DFT results

With transition-state theory on optB88-vdW//r²SCAN+rVV10 (no better than guessing on published processes), we obtain for the initial uptake of (2,4-dimethylpentadienyl)(ethylcyclopentadienyl)ruthenium after the inhibitor bis(dimethylamino)dimethylsilane (100 Pa; a full layer wherever it stays) on pristine TiN(100) against an amorphous SiO2 surface carrying 4.1 OH groups per nm² (under 10 Pa of precursor) (remark: r2SCAN+rVV10 missed its lab check on sticking probabilities; first steps on ideal surfaces, not a film's selectivity; one patch of a glass that a learned potential made; the limits are for a further step that takes 1 s or no time; the slab has a lower form; this approach missed its lab check on selectivity; uptake on SiO2 is rough; uptake on TiN(100) may be too low) a lower limit of log10 of the uptake rate on TiN(100) over that on SiO2 (350 °C) of 2.2 and a upper limit of log10 of the uptake rate on TiN(100) over that on SiO2 (350 °C) of 5.6.